Simulation summary

At the r2SCAN meta-GGA level, Ni7CoIn4 (P-6m2) shows a D(E) averaged from about 0.4 eV below to about 0.4 eV above EF of 0.791 states/eV per atom, a spin polarization near the Fermi level of -19.64 % and a highest spin magnetic moment among all atomic sites of 1.574 μB. At the DFT (PBEsol) level, Ca2Al2O5 (Ima2) (at 2 GPa) shows a CBM effective mass of 0.45 m0. According to BEEF-vdW, orthorhombic GaAlSe3 (Cmc21) (+1% uniaxial strain along [001]) (remark: doubtful: it relaxed to a cell whose proportions differ from the given one's by over 8%) has an orientationally averaged effective hole mass (harmonic average) of 0.740 m0, a strain energy Es of -0.075 meV per atom and a uniaxial stress σ (positive in tension) of 0.703 GPa. At the HSE06 hybrid DFT level, tetragonal CdZn3S4 (I-42m) shows a volume of 21.1 Å³/atom. At the HLE17 level, monoclinic ZrSeTe (P21/m) (at 2 GPa) shows a D(E) averaged from about 0.2 eV below to about 0.2 eV above EF of 0.124 states/eV per atom. At the r2SCAN meta-GGA level, rhombohedral InB4N3P2 (R3m) shows a reflectance at 589 nm of 21.19 %, a n at 589 nm of 2.686, an extinction coefficient at 589 nm of 0.217, a n at 193 nm of 3.216 and an extinction coefficient at 193 nm of 1.492. At the optB86b-vdW level, orthorhombic Zr3ZnP (Cmcm) (remark: doubtful: it includes the strain energy of another functional's geometry) shows a formation energy of -0.68 eV/atom. At the MACE-MPA-0 (machine-learned potential) level, Sn3GeN2 (P63/mmc) (remark: without LO-TO splitting) shows a maximum zone-center phonon frequency (no LO-TO splitting) of 418 cm⁻¹. According to DFT (PBEsol), Zr4AsP3 (Pm-3m) (on the lattice of Am4AsP3) (remark: doubtful) has a D(E) averaged from about 0.2 eV below to about 0.2 eV above EF of 0.577 states/eV per atom. According to DFT (PBEsol), rhombohedral NiBr3 (R-3c) has a ρ of 5.583 g/cm³, an average distance from each atom to its closest neighbor of 2.419 angstrom, a length of lattice vector a of 6.115 angstrom, a unit cell dimension c of 16.44 angstrom and an average Br-site bond length (2 nearest neighbors) of 2.419 angstrom. According to DFT (PBEsol), LuCu2Al3 (P6/mmm) (remark: without LO-TO splitting) has a maximum zone-center phonon frequency (no LO-TO splitting) of 497 cm⁻¹. According to GW (G0W0 from HSE06), trigonal ZnHgSSe (P3m1) has a theoretical energy band gap of 1.50 eV. At the r2SCAN meta-GGA level, tetragonal AgCu3Zn4 (P4/mmm) (+1.5% uniaxial strain along [001]) (remark: doubtful: the k-mesh, or the interpolation on it, may be too coarse) shows a smallest first-neighbour distance of silver of 2.676 angstrom and an average transverse strain of -0.657 %. At the rev-vdW-DF2 level, monoclinic Pt2Ti2MoWS12 (C2) (on the lattice of Pt2Sn2MoWS12) shows a D(E) averaged from about 0.4 eV below to about 0.4 eV above EF of 0.442 states/eV per atom, a spin polarization near the Fermi level of 0.23 % and a highest spin magnetic moment among all atomic sites of 1.737 μB. According to DD-RSH-CAM, InAl5P2As4 (P3m1) (at 2 GPa) has a theoretical direct band gap of 1.996 eV. According to HSE06 hybrid DFT, GaAl2As3 (P3m1) (+2.4% biaxial strain in the (0001) plane) has a theoretical direct band gap of 1.587 eV, an orientationally averaged effective hole mass (harmonic average) of 0.214 m0, a strain energy Es of 12.94 meV per atom and an average in-plane normal stress (+ tensile, − compressive) of 3.741 GPa.